First-principles data

La2O2S(01-11)/RbHoSe2(10-11) heterostructure by r²SCAN+rVV10 with HSE06 band edges (remark: 4f levels left out) => VBO (La2O2S relative to RbHoSe2) -1.03 eV, CBO (La2O2S relative to RbHoSe2) 0.484 eV
rhombohedral N8Sc5Ti3 (R-3m, rhombohedral) by r2SCAN => V/N 10.5 Å³ per atom
Sr3Al2Sn2 (Immm) by r2SCAN => adhesion energy per unit area on MgO(001) from r2SCAN DFT 0.22 J m⁻², interfacial excess energy per unit area in contact with MgO(001) at the r²SCAN level 1.27 J m⁻², wetting ratio on MgO(001) (r2SCAN) 0.28
ZrB12(110) on a Cs(110) substrate by r²SCAN+rVV10 => interfacial work of separation 1.20 J m⁻², shortest distance across the interface 3.14 angstrom, Φ(ZrB12) − Φ(Cs) 3.02 eV
Ca3BiN(110) on a TlF(100) substrate by r²SCAN+rVV10 => interfacial work of separation 0.433 J m⁻², shortest distance across the interface 2.21 angstrom, potential step due to the interface dipole -0.247 eV
MgGeP2(001)/tetragonal BaTiO3(100) heterostructure by r²SCAN+rVV10 with HSE06 band edges => VBO (MgGeP2 relative to BaTiO3) 2.84 eV, CBO (MgGeP2 relative to BaTiO3) 1.64 eV
Fm-3m Rh(110) on Pm-3m Sr3BiN(110) by r²SCAN+rVV10 with HSE06 band edges (remark: this method failed a lab check: a barrier's change between two metals on one substrate) => φBn 0.359 eV
In0.25Ga0.75N/GaN heterojunction (substrate: ZnO(0001)) by HSE06+SOC => CBO (GaN relative to In0.25Ga0.75N) 0.573 eV, calculated energy gap of In0.25Ga0.75N 2.29 eV, calculated energy gap of GaN 3.04 eV